First-principles data

RPBE//r²SCAN+rVV10 run on hydroxylated α-Al2O3(0001) surface (15.3 bridging OH nm⁻²), reaction O-H* + O-SiH3* → (O)2SiH2* + H2 (later ligand exchange; following O-H* + SiH3(NiPr2) → O-SiH3* + HNiPr2; the grafted Si is bonded to one O of the surface), 1.37 nm² surface cell (remark: not checked against measurements) finished: ΔE_rxn (separated products, best site found) = -0.41 eV
PBEsol ΔSCF on r²SCAN+rVV10 geometries run on OH-terminated α-cristobalite SiO2(101) bearing 4.9 single Si–OH groups per square nanometer, O atom (in C5H7NiO2; bonded to C and Ni; one of 2 alike) of the adsorbed product of the step O-H* + Ni(acac)2 → O-Ni(acac)* + Hacac, adsorbate coverage of 0.61 per nm² (remark: its lab check passed, but had no case like this; the product may have lower forms) finished: O 1s binding energy (referenced to the vacuum level of the adsorbate-free surface, calibrated to one measured line) = 537.56 eV, oxygen 1s core-electron binding energy shift (ΔCEBE) from the same level in the substrate = -0.38 eV
r²SCAN on HSE06 geometries run on baddeleyite-type hafnium oxide, Si–W defect pair (SiHf–WHf), Q = 0, S = 1, ~C1 finished: net unpaired spin on all hafnium atoms combined = 0.07 electrons, net unpaired spin on all oxygen atoms combined = 0.43 electrons, net unpaired spin on all silicon atoms combined = 0.01 electrons, net unpaired spin on all tungsten atoms combined = 1.49 electrons
r2SCAN run on an extra Ir atom in amorphous ZnSnO3, charge +3, Fermi level at mid-gap, mean over cells' lowest sites (remark: not checked against measurements; a learned potential made the glass) finished: solution energy referenced to bulk Ir = 0.60 eV, solution energy with a gas-phase Ir atom as reference = -6.50 eV
r²SCAN+rVV10 run on single Au atom adsorbed on Pt(111) at a biaxial strain of −3% (remark: the adatom is partly embedded, or the surface buckles under it; probably depends on the cell's size) finished: nearest-neighbor Pt distance at the lowest-energy site = 2.66 angstrom, height above the topmost atom of the clean surface at the most stable adsorption site = 2.21 angstrom, q_Bader at the most stable adsorption site = 0.03 e, magnitude of the Hirshfeld atomic spin population N↑ − N↓ of the adatom at the minimum-energy site = 0.00 Bohr magnetons
r²SCAN+rVV10 run on shorted metal-ferroelectric-metal structure of Pca2_1 HfO2(001) with Ti-terminated TiN(111) as top and bottom electrodes, 8 cation planes thick, rock-salt TiN strained to fit the film, abrupt single-domain model, polarization counted from cubic fluorite, with 1/2 O removed and 1/2 N added for each outermost cation at its top interface, polarized toward the top interface (remark: not checked against measurements; a band edge is near the Fermi level in r2SCAN+rVV10, so carriers may spill into the film) finished: Pz(mid-film structure) − Pz(cubic fluorite) at zero field = 47.9 μC/cm2, electric displacement field at the center of the film = 45.9 μC/cm2
r²SCAN on HSE06 geometries run on HZO [Pc], La–W defect pair (LaZr–WHf), polar orthorhombic phase, Hf and Zr in alternate (001) planes, charge 0, spin 1/2, about C1 symmetry, nucleus: Zr with 7 O at 2.03 to 2.26 Å, 3.46 Å from the atom with the most spin finished: Voronoi spin population of the atom = 0.005 electrons
r2SCAN run on interstitial O in amorphous In-Ga-Zn oxide (In:Ga:Zn = 2:1:3), at a site where it rests at charge 0 as a peroxide ion, with O bonded to Zn at 1.95 Å, Zn at 2.13 Å, In at 2.24 Å, and O bonded to Zn at 2.02 Å, Ga at 2.16 Å, Zn at 2.47 Å (remark: a learned potential made the glass; not checked against measurements, and a related check on crystals missed; a single hole may be bound too weakly; one site in one model; a lower form of another sort isn't counted) finished: charge-state transition level (0/−1) under the CBM = 0.26 eV, charge-state transition level (−1/−2) under the CBM = 1.06 eV, charge-state transition level (0/−1) referenced to the VBM = 0.85 eV, charge-state transition level (−1/−2) referenced to the VBM = 0.04 eV
HSE06 run on zircon-type hafnium silicate, diffusion of O-site Cl via O vacancies, path: the lowest for long-range travel, charge +1 (remark: not checked against measurements) finished: lowest principal value of the elastic dipole difference, saddle point minus orientation-averaged ground state (positive = expansive) = -11.0 eV, middle principal value of the elastic dipole difference between the transition state and the orientational average of the ground state, positive for expansion = -4.1 eV, largest principal value of the saddle-point elastic dipole tensor relative to the orientationally averaged ground-state dipole tensor (positive for lattice expansion) = 14.1 eV
r²SCAN+rVV10 run on a free-standing (001) film of 6 cation layers cut from polar orthorhombic (Pca21) Hf0.5Zr0.5O2, polar axis c, Hf and Zr in alternate planes, 1×2 cell, with 2 × (OH⁻ added on the positive face and H⁺ added on the negative face), doped with 1 Y for Hf and 1 interstitial H per 53 Å² cell, dopants in the outermost cation layer at the polarization's negative face (remark: not checked against measurements; sensitive to the arrangement of H) finished: change in vacuum-level offset upon doping (positive-polarization face minus negative-polarization face) = 0.24 eV
PBE0-D3(BJ) on r²SCAN+rVV10 geometries run on Si52N56H16 model of Si-rich a-SiN:H with 13% hydrogen content, one H2 molecule, single-cell bottleneck, center-to-nearest-atom distance 1.35 Å in the pristine glass, closest gas–glass approach 1.55 Å between H and H (remark: not checked against measurements; the glass is a bond-switching model; what the saddle joins is unconfirmed; a lower path may be missing; the top is approximate, as no saddle converged) finished: activation energy of permeability (peak of the lowest-barrier path across the glass, gas-phase reference) = 1.94 eV, diffusion barrier (highest point on the lowest-barrier path through the glass, relative to the lowest-energy site) = 2.09 eV
LAK on r²SCAN geometries run on a-In–Ga–Zn–O with cation ratio In:Ga:Zn = 1:3:6, In atom (bonded to 6 O; to 5 O without the defect; 2.75 Å from the defect) at interstitial H (charge -1; as a hydroxyl; nearest metals Zn at 2.3 Å, Zn at 2.3 Å, Zn at 2.6 Å, Zn at 2.7 Å and In at 2.8 Å) (remark: such values missed their lab check, which had only other elements; a learned potential made the glass; metals trap two of the electrons, and in HSE06 such forms are almost never as stable as charge +1) finished: QCC C_Q for In-115 = 120 MHz
PBEsol run on β-phase Si3N4 (0001) surface with areal densities of 6.0 NH2/nm² and 6.0 NH/nm², band of the scissor of NH2 bonded to Hf and Si (3 modes per cell) at the reacting site before the step N-HfCl3* + N2H4 → N-HfCl2(NHNH2)* + HCl (earlier: HfCl4 binds at N-H and loses Cl as HCl), cell area 1.5 nm² (remark: not checked against measurements) finished: integrated IR absorption intensity per cell, polarised along the surface normal = 27 km/mol
harmonic transition-state theory on RPBE//rev-vdW-DF2 run on the reaction Si2H6* → SiH3SiH2* + H* on Ir(211) precovered with 1.6 hfac per nm², 1.82 nm² cell, hfac: hexafluoroacetylacetonate (remark: any barrier to entering the layer is left out) finished: log10 γ (reaction probability per gas-phase collision with the surface, no blocking by the layer, 300 °C) = -15.6
RPBE//rev-vdW-DF2 run on RhCp(CO)2 adsorbed on Rh(211) precovered with 7.9 NH per nm², 1.78 nm² cell (remark: the same calculation in rev-vdW-DF2 missed its lab check on clean surfaces; an adsorbate's ring lies on the surface, and has nearly left its metal) finished: adsorption energy ΔE_ads (exothermic negative) = -0.06 eV
r²SCAN on HSE06 geometries run on 4H-silicon carbide, Ag dopant on a Si site (AgSi), 4H polytype, charge +1, spin 1, on the hexagonal site of Si, about C1 symmetry, nucleus: C with 4 Si at 1.87 to 1.89 Å, 2.9 Å from the atom with the most spin finished: Voronoi spin population of the atom = 0.044 electrons
r²SCAN+rVV10 run on Nb_2 on bare Ge(100)-p(2×2) with tilted (buckled) dimers, lowest-energy flat-lying configuration (remark: may include a change of the surface itself) finished: shortest intracluster Nb–Nb distance = 2.31 angstrom, shortest bond length to surface Ge = 2.68 angstrom, net Bader charge of the cluster = 1.55 e, cluster-projected net spin moment, Hirshfeld scheme = 0.0 Bohr magnetons, cluster adhesion energy referenced to the unrelaxed gas-phase cluster in its supported shape (positive means bound) = 7.78 eV
r2SCAN run on monoclinic zirconia, vanadium dopant on a Zr site, spin magnetic moments of 0 and 1 μB in charge states +1 and 0, respectively (remark: the host also self-traps holes; such values missed their lab check) finished: emission FWHM at 0 K for hole capture in charge state 0 = 0.44 eV
r²SCAN + T-matrix and Boltzmann transport run on indium gallium zinc oxide [R3m], As dopant on an In site (AsIn), ordered structure, neutral charge state, defect concentration 1×10²⁰ cm⁻³ (remark: this method missed its lab check; the real, disordered material conducts heat much less well) finished: mean inverse phonon lifetime at 0.5 THz from defect-induced force-constant changes alone = 0.013 ns⁻¹
binary-encounter-Bethe (BEB) theory on G0W0 levels//ωB97X-D3(BJ) run on gaseous InF3(C2H4), name: (ethylene)trifluoroindium (remark: not checked against measurements) finished: electron kinetic energy at the ionisation cross-section peak (E_peak) = 101 eV
r2SCAN run on tantalum nitride [P-62m], Ti in an interstitial position (Ti_{i}) finished: partial charge on titanium from Bader analysis = 1.09 e, local magnetic moment on Ti = 0 Bohr magnetons, trace of the relaxation volume tensor = 14.7 Å³, shortest titanium-nitrogen distance = 2.22 angstrom, shortest titanium-tantalum distance = 2.33 angstrom
DD-RSH-CAM run on MgAl2O4 spinel [Fd-3m], Li on Al's site (remark: the host's gap may be too wide) finished: charge-state transition level (+2/+1) referenced to the VBM = 1.26 eV, charge-state transition level (+2/+1) under the CBM = 7.97 eV, charge-state transition level (+1/0) referenced to the VBM = 2.03 eV, charge-state transition level (+1/0) under the CBM = 7.21 eV, charge-state transition level (0/−1) referenced to the VBM = 3.13 eV, charge-state transition level (0/−1) under the CBM = 6.10 eV
r²SCAN+rVV10 run on ZrN (100) surface, bare before adsorption, with 19.1 × 10¹⁴ O atoms/cm² adsorbed, 0.84 nm² surface cell (remark: a rebuilt layer, which a real surface needn't reach; the slab may be too thin) finished: average Bader charge on added O atoms coordinated to 3 Zr = -1.33 e, mean O-Zr bond length for added O bonded to 3 Zr = 2.109 angstrom
r²SCAN+rVV10//rev-vdW-DF2 run on adsorbed atomic I on Al-terminated Ni2Al3(10-11) (remark: the same calculation in rev-vdW-DF2 missed its lab check) finished: adsorption energy ΔE_ads (exothermic negative) = -3.45 eV, ΔEf [HI(g)/H2(g) reference] = -2.36 eV